Simulation summary

| crystal | symmetry | case | method | work function Φ [eV] |
|---|---|---|---|---|
| AuCu2Zn | Pmm2 | (110) facet, 8.7 Å thick film | DFT (r2SCAN) | 4.9 |
| CaPd2Sn | - | (001) film, about 11 Å thick (on the ordered crystal's own axes), with Sr for the outermost Ca | DFT (LDA) | 2.7 |
| W2N3 (ditungsten trinitride) | - | O_N (3-fold site) in a sheet, 1-in-21 replacement | DFT (PBEsol) | 7.0 |
| Ta3WC3 | R3m | (11-20) facet, 7.7 Å thick film | r2SCAN+SOC | 4.1 |